Nb4C4N (space group Cm) / DFT-PBEsol / mass density: 6.830 g/cm3 / mean distance to the closest neighbouring atom: 2.137 angstrom / a: 9.843 angstrom / b-axis lattice constant: 4.345 angstrom / unit-cell parameter c: 6.963 angstrom / angle between the a and c axes of the conventional cell: 134.9 °
monoclinic Sn3Ge6Se2S4Te3 (space group Cm) / DFT-PBE / mass density: 5.226 g/cm3 / mean distance to the closest neighbouring atom: 2.701 angstrom / a: 7.092 angstrom / b-axis lattice constant: 12.28 angstrom / unit-cell parameter c: 10.66 angstrom / angle between the a and c axes of the conventional cell: 90.24 °
orthorhombic Zr2VC3 (space group Immm) / DFT-PBEsol / mass density: 6.525 g/cm3 / mean distance to the closest neighbouring atom: 2.209 angstrom / a: 3.181 angstrom / b-axis lattice constant: 4.528 angstrom / unit-cell parameter c: 9.523 angstrom / mean interatomic distance between zirconium and its 6 nearest neighbouring atoms: 2.281 angstrom
monoclinic YSc4AlInN7 (space group Cm) / DFT-PBEsol / mass density: 5.261 g/cm3 / mean distance to the closest neighbouring atom: 2.183 angstrom / a: 13.90 angstrom / b-axis lattice constant: 3.203 angstrom / unit-cell parameter c: 7.757 angstrom / angle between the a and c axes of the conventional cell: 111.6 °
Hf5MnAs4 (space group C2/m) / DFT-PBEsol / mass density: 11.47 g/cm3 / mean distance to the closest neighbouring atom: 2.653 angstrom / a: 13.30 angstrom / b-axis lattice constant: 3.676 angstrom / unit-cell parameter c: 9.624 angstrom / angle between the a and c axes of the conventional cell: 129.9 °
tetragonal Si2GeC (space group P-4m2) / DFT-PBEsol / mass density: 3.934 g/cm3 / mean distance to the closest neighbouring atom: 2.055 angstrom / mean interatomic distance between germanium and its 4 nearest neighbouring atoms: 2.323 angstrom / mean interatomic distance between carbon and its 4 nearest neighbouring atoms: 1.966 angstrom
cubic Ti4Pt4SnPb3 (space group P-43m) / DFT-PBEsol / mass density: 11.75 g/cm3 / mean distance to the closest neighbouring atom: 2.683 angstrom / a: 6.231 angstrom / mean interatomic distance between tin and its 4 nearest neighbouring atoms: 2.652 angstrom / mean interatomic distance between lead and its 4 nearest neighbouring atoms: 2.714 angstrom
orthorhombic Mo2WAl (space group Imm2) / DFT (r2SCAN) / mass density: 10.81 g/cm3 / mean distance to the closest neighbouring atom: 2.663 angstrom / a: 3.180 angstrom / b-axis lattice constant: 4.414 angstrom / unit-cell parameter c: 8.812 angstrom / mean interatomic distance between molybdenum and its 8 nearest neighbouring atoms: 2.701 angstrom
monoclinic HfZrBr4Cl4 (space group P2) / PBE+D3(BJ) / mass density: 4.040 g/cm3 / mean distance to the closest neighbouring atom: 2.465 angstrom / a: 6.335 angstrom / b-axis lattice constant: 7.656 angstrom / unit-cell parameter c: 6.432 angstrom / angle between the a and c axes of the conventional cell: 105.6 °
trigonal In6SbAs2P3 (space group P31m) / DFT-PBE / mass density: 5.022 g/cm3 / mean distance to the closest neighbouring atom: 2.628 angstrom / a: 7.508 angstrom / unit-cell parameter c: 7.135 angstrom / mean interatomic distance between arsenic and its 4 nearest neighbouring atoms: 2.653 angstrom / mean interatomic distance between antimony and its 4 nearest neighbouring atoms: 2.817 angstrom
Ga4AlIn3Sb8 (space group R3m) / DFT (LDA) / mass density: 5.630 g/cm3 / mean distance to the closest neighbouring atom: 2.654 angstrom / a: 8.774 angstrom / unit-cell parameter c: 21.56 angstrom / mean interatomic distance between aluminum and its 4 nearest neighbouring atoms: 2.654 angstrom / mean interatomic distance between indium and its 4 nearest neighbouring atoms: 2.753 angstrom
cubic Si4SnGe3 (space group P-43m) / DFT (r2SCAN) / mass density: 4.101 g/cm3 / mean distance to the closest neighbouring atom: 2.440 angstrom / a: 5.665 angstrom / mean interatomic distance between tin and its 4 nearest neighbouring atoms: 2.539 angstrom / mean interatomic distance between germanium and its 4 nearest neighbouring atoms: 2.425 angstrom